Calculated properties

When a nanosheet of BiSbSeTe$_{2}$ is calculated with r2SCAN+D3(BJ) (remark: doubtful), the E$_{vac}$ − E$_{CBM}$ is 4.5 eV. We ran r²SCAN on a bismuth-on-zirconium substitution (site 1 of 2) in ordered Hf$_{0.25}$Zr$_{0.75}$N (space group Pmmm) (with 16.7% bismuth) and found that its unit cell dimension a is 3.293 Å, its b-axis length is 4.616 Å, its lattice constant c is 6.585 Å, its ⟨d⟩ from the doped site to its 6 NNs is 2.416 Å and its lattice volume change on a per-atom basis is 4.901 %. We ran EAM (force field) on Co$_{2}$Pt$_{3}$Ni (space group C2/m) and found that its B$_{0}$ is 226 GPa. When a nanosheet of beta-gallium(II) sulfide (space group P6$_{3}$/mmc) (thickness of 2 layers) is calculated with r2SCAN+D3(BJ), the theoretical min. direct gap is 2.781 eV. Measurements on bulk GaS (P63/mmc) find a smallest direct gap of 2.83 eV (single crystal, 298 K, E0 reflection peak at zone centre, possibly excitonic, same for both polarizations). When ordered InSe$_{0.5}$S$_{0.5}$ (space group P$\bar{6}$m2) is calculated with HSE06+D3(BJ), the theoretical maximum gap around the Fermi energy is 1.277 eV and the theoretical occupied-unoccupied gap is 1.277 eV. When Co$_{2}$PtNiAl$_{4}$ (space group Amm2) is calculated with r²SCAN, the net spin moment is 0.3 μB/atom. When a neutral missing nitrogen atom (next to 3 Ga and 1 In) in ordered In$_{0.5}$Ga$_{0.5}$N (space group R3m) (28-atom supercell, referenced to the pure elements) is calculated with GGA-PBEsol, the formation enthalpy is 2.5 eV. When a nanosheet of W$_{2}$MoS$_{3}$Se$_{3}$ (space group Cm) (thickness of 2 layers) is calculated with rev-vdW-DF2, the hole effective mass m$_{h}$* harmonically averaged over directions is 1.121 m_0.